Simulation summary

| Crystal | Space group | System | Functional | Remark | Result |
|---|---|---|---|---|---|
| tetragonal AuCaAs | #109 | - | DFT (r2SCAN) | - | density 7.495 g/cm³; mean distance to the nearest neighbour 2.752 Å; lattice constant a 4.241 Å; lattice constant c 15.37 Å; shortest distance from Au to another atom 2.503 Å |
| tetragonal Al5Cu3Pt2 | #123 | +2.4% [110] uniaxial strain | MACE-MPA-0 (machine-learned potential) | - | energy relative to the unstrained cell 2.509 meV/atom; uniaxial stress, positive in tension 2.377 GPa |
| tetragonal SnZn2Se4 | #82 | - | MACE-MPA-0 (machine-learned potential) | - | formation energy -0.54 eV per atom |
| tetragonal Ni3W | #123 | - | DFT (r2SCAN) | - | lattice constant a 2.626 Å; lattice constant c 6.876 Å; density 12.61 g/cm³; mean distance to the nearest neighbour 2.494 Å |
| tetragonal V2B | #140 | 20 GPa | DFT (LDA) | - | density of states within about 0.2 eV of the Fermi level 0.570 states/eV per atom |
| trigonal magnesium hexafluorogermanate | #163 | - | hybrid DFT (HSE06) | - | calculated band gap 8.51 eV |
| tetragonal SnSc4SiS2 | #119 | - | PBEsol+U+SOC | - | density of states within about 0.2 eV of the Fermi level 0.260 states/eV per atom |
| orthorhombic ZrLuSi2 | #38 | with the lattice vectors of YLuSi2 | DFT (r2SCAN) | - | transverse speed of sound in a polycrystal 2.995 km/s; elastic Debye temperature 357.8 K |
| orthorhombic YInS2 | #67 | - | DFT (PBEsol) | - | volume 21.4 Å³ per atom |
| orthorhombic Sn2MgSrSe4 | #74 | Imma ordering, 62% unlike pairs | DFT (r2SCAN) | - | calculated band gap 0.00 eV |
| rhombohedral MoIn6O12 | #148 | - | TASK | - | calculated band gap 3.20 eV |
| Fe3Ni | P4/mmm | - | vdW-DF-cx | doubtful | mean Fermi velocity 2.287 10⁵ m/s |
| orthorhombic Ni3Pt2Fe2 | #65 | +0.5% [100] uniaxial strain | DFT (r2SCAN) | - | density of states within about 0.2 eV of the Fermi level 0.725 states/eV per atom; spin polarisation near the Fermi level -61.57 %; largest spin moment on one atom 2.918 μB |
| rhombohedral In4Ga3As4Sb3 | #160 | 8 GPa | hybrid DFT (HSE06) | - | calculated smallest direct gap 1.053 eV |
| tetragonal Hg2SiS4 | #121 | - | hybrid DFT (HSE06) | - | formation energy -0.45 eV per atom |
| monoclinic Mo2V2Se3Te5 | #8 | 8 GPa | r2SCAN+rVV10 | - | volume 20.6 Å³ per atom |